Crystal	Space group	Case	Method	Remark	Static permittivity	observed
zinc-blende BeS	F$\bar{4}$3m	-	r²SCAN	-	7	-
BaTiO2S	Pm	-	LDA	-	25	-
perite PbBiO$_{2}$Cl	-	(100) plane strained biaxially by -1%	GGA-PBEsol	-	25	-
LiInO2	I41/amd	-	GGA-PBEsol	-	23	-
ordered Sc$_{0.25}$In$_{0.5}$Al$_{0.25}$N	P$\bar{4}$2m	fixed ScGa$_{2}$AlN$_{4}$ cell	GGA-PBE	-	10	-
aluminum phosphide (AlP)	F$\bar{4}$3m	fixed AlAs cell	PBE+D3	-	11	unstrained AlP (zincblende, F-43m): static permittivity = 9.8
BC$_{2}$N	P222$_{1}$	(010) plane strained biaxially by -1.6%	GGA-PBE	-	7	-
ordered AlP$_{0.5}$As$_{0.5}$	R3m	-	GGA-PBEsol	-	11	-
potassium zinc lanthanum hydride (KZnLaH$_{6}$)	P3m1	+4.5% shear deformation between [0001] and [1$\bar{1}$00]	GGA-PBEsol	-	25	-
matlockite-type BaFBr	P4/nmm	-2.4% axial strain in the [110] direction	GGA-PBEsol	-	9	-
ZrOS	P$\bar{4}$m2	-	GGA-PBEsol	-	18	-
Mg2CdZnS4	I-42m	-1.2% biaxial strain in the (001) plane	GGA-PBE	-	8	-
defect chalcopyrite CdIn$_{2}$Te$_{4}$	-	-	GGA-PBEsol	doubtful	13	-
rutile (TiO$_{2}$)	-	-	GGA-PBEsol	doubtful	448	static permittivity = 114 (rutile, powder state)
wurtzite BAs	P6$_{3}$mc	under biaxial strain of +2% in the (0001) plane, other dimensions fixed	GGA-PBE	-	10	-
Ti$_{2}$Si$_{3}$C$_{5}$	P3m1	+1% axial strain in the [0001] direction	GGA-PBEsol	doubtful	18	-
half-Heusler TiCoSb	F-43m	-3% biaxial strain in the (111) plane, other dimensions held	GGA-PBEsol	-	28	-
Al$_{3}$PAs$_{2}$	I$\bar{4}$m2	uniaxial [100] strain of -2.25%, laterally clamped	GGA-PBE	-	11	-
lithium strontium tin sulfide (Li$_{2}$SrSnS$_{4}$)	I$\bar{4}$2m	-1.2% axial strain in the [100] direction	GGA-PBEsol	-	11	-
w-BN	P6$_{3}$mc	-	GGA-PBE	-	7	BN (cubic): static permittivity = 7.1 (polycrystal, 298 K, hot-pressed compact of crystallites, infrared reflectivity oscillator analysis)
ordered Mg$_{0.5}$Zn$_{0.5}$O	Cmmm	-	GGA-PBEsol	-	7	-
ordered W$_{0.5}$Mo$_{0.5}$O$_{3}$	Amm2	+3% axial strain in the [010] direction	GGA-PBE	doubtful	39	-
wurtzite AlN	-	fixed GaN cell	r²SCAN	-	9	unstrained AlN (wurtzite, P63mc): static permittivity = 8.5 (approximate)
ordered Mg$_{0.25}$Zn$_{0.75}$O	Amm2	-	GGA-PBEsol	doubtful	9	-